## WMo$_{6}$ (No. 148), biaxially strained by -3% in the (0001) plane
DFT (PBEsol) results
average DOS within approximately ±0.2 eV of the Fermi level: 0.597 states/eV per atom
elastic strain energy: 39.33 meV/atom
mean biaxial stress (tension positive): -14.00 GPa

## Ba$_{2}$ZrTiO$_{6}$ (No. 38), +2% biaxial strain in (100), no Poisson relaxation
DFT (PBE) results
elastic strain energy: 8.547 meV/atom
mean biaxial stress (tension positive): 4.447 GPa

## NbWSe$_{4}$ (No. 187), biaxially strained by -3.6% in the (0001) plane
DFT-LDA results
average volume per atom: 19.2 Å³/atom

## proustite silver thioarsenite, under uniaxial strain of -3% in the [0001] direction
DFT (PBEsol) results
effective mass of electrons: 0.46 m0

## KMgWNbO6 (F-43m)
r2SCAN meta-GGA results
E$_{f}$: -2.37 eV atom⁻¹

## HMnO$_{2}$ (No. 14), under uniaxial strain of -1.5% in the [100] direction
DFT-LDA results
magnetic moment: 0.50 μ_B/atom

## Pb$_{2}$HfTiO$_{6}$ (No. 99)
SCAN results
remark: doubtful: it includes the strain energy of another functional's geometry
energy relative to the P4/mmm phase: -35.95 meV/atom

## zinc-blende SiGe, biaxially strained by +0.75% in the (001) plane
GLLB-SC results
remark: doubtful: the result may have an error that comes from the set-up or the analysis
effective mass of electrons: 0.29 m0

## Si3N4 (I-43d), on the lattice of Ge3N4
DFT (PBE) results
VRH shear modulus G: 128.3 GPa
Hill Young's modulus E$_{H}$: 280.8 GPa
second-order elastic constant C$_{11}$: 241.7 GPa
second-order elastic constant C$_{12}$: 51.90 GPa
second-order elastic constant C$_{44}$: 157.1 GPa
measured: unstrained Si3N4 (P63/m): Young's modulus = 303 GPa (ceramic, 300 to 1260 K, hot-pressed, mean over range); unstrained Si3N4 (β, P63/m): shear modulus = 122 GPa (ceramic, hot-pressed, directional average)

## rhombohedral Sb₂SSeTe (R3m, No. 160), +1.5% biaxial strain in the (0001) plane, other dimensions held
revPBE+D3(BJ) results
effective mass of electrons: 0.33 m0

## GaBNAs (No. 187)
DFT (PBEsol) results
effective mass of electrons: 0.29 m0

## Sn$_{2}$SiGe$_{3}$ (No. 156), biaxially strained by -0.75% in the (0001) plane
GFN1-xTB (tight binding) results
average volume per atom: 26.3 Å³/atom

## tetragonal Ru2Si3 (P-4c2), -1.5% uniaxial strain along [001]
DFT (PBEsol) results
lattice parameter a: 5.575 Å
c-axis lattice parameter: 8.712 Å
theoretical density: 7.026 g/cc
avg. NN distance r$_{NN}$: 2.316 Å
min. Ru–1NN distance: 2.293 Å
maximum first-shell bond length around ruthenium: 3.007 Å
measured: unstrained Ru2Si3 (tetragonal, P-4c2): a = 5.52 Å, density = 6.96 g/cm³ (300 K)

## MoReS$_{2}$Se$_{2}$ (No. 187)
SevenNet-0 (machine-learned potential) results
remark: doubtful: it includes the strain energy of another functional's geometry
E$_{f}$: -0.50 eV atom⁻¹

## WMo$_{3}$S$_{5}$Se$_{3}$ (No. 6)
r2SCAN+rVV10 results
computed minimum direct energy gap: 1.390 eV

## PbGe15 (P3m1)
PBE+D3 results
average DOS within approximately ±0.4 eV of the Fermi level: 0.101 states/eV per atom

## SbNbC$_{2}$, two-dimensional (2D) nanosheet, uniaxial strain of -1.2% in the sheet plane, transverse to the shortest primitive vector
DFT (PBEsol) results
remark: doubtful
ionization potential: 5.88 eV

## 27R-silicon carbide
GFN1-xTB (tight binding) results
hole effective mass (harmonic mean over directions): 0.927 m0
measured: SiC (6H, P63mc): hole mass = 1 m_e

## Si3GeO8 (C2), +1.12% shear strain between [010] and [001]
PBE0@PBE results
computed electronic band gap: 7.51 eV

## Ti$_{2}$CSn MAX phase, applied [0001]–[1-100] shear of +6.75%
PET-MAD-S 1.6 (machine-learned potential) results
elastic strain energy: 18.49 meV/atom
shear stress: 5.713 GPa

## Ta$_{3}$NbN$_{4}$O$_{4}$ (No. 8), biaxially strained by -2% in the (100) plane
DFT (PBE) results
hole effective mass (harmonic mean over directions): 1.165 m0
elastic strain energy: 11.45 meV/atom
mean biaxial stress (tension positive): -6.518 GPa

## Y$_{2}$Si$_{3}$O$_{9}$ (No. 193)
HSE06@PBE results
computed electronic band gap: 6.56 eV

## PZT 50/50 (No. 38)
r2SCAN meta-GGA results
computed electronic band gap: 2.63 eV

## Ge$_{3}$C$_{5}$ (No. 8)
DFT-LDA results
remark: doubtful: the gap is so narrow that the bands may be crossed or inverted
computed minimum direct energy gap: 0.072 eV